{"formula": "BaZrN2", "case": "slab model of the (100) surface, around 10 angstroms thick, outermost barium swapped out for strontium", "xc": "DFT-HSE06", "computed energy band gap [eV]": 1.98}
{"formula": "MgSc2Pd3 (101) surface", "sg": "P4/mmm", "case": "9.3 Å thick", "xc": "MVS", "computed energy band gap [eV]": 0.00}
{"formula": "MgYNi2Si2 (10-10) surface", "sg": "P-3m1", "case": "17.4 Å thick", "xc": "r2SCAN+rVV10", "computed energy band gap [eV]": 0.00}
{"formula": "MnPd4Zn3", "sg": "Pmmm", "xc": "DFT-PBEsol", "computed energy band gap [eV]": 0.00}
{"formula": "RuPtP", "case": "slab model of the (110) surface, around 8 angstroms thick, outermost platinum swapped out for iridium", "xc": "DFT-HSE06", "computed energy band gap [eV]": 0.00}
{"formula": "ScHf5C6 (010) surface", "sg": "C2/m", "case": "4.9 Å thick", "xc": "DFT-HSE06", "computed energy band gap [eV]": 0.00}
{"formula": "MnZnF4", "sg": "P21/c", "case": "(010) surface, 4.8 Å film", "xc": "DFT-HSE06", "remark": "not the ground state", "computed energy band gap [eV]": 4.37}
{"formula": "Zr2PdAl (110) surface", "sg": "P4/mmm", "case": "4.2 Å thick", "xc": "HSE12s", "computed energy band gap [eV]": 0.00}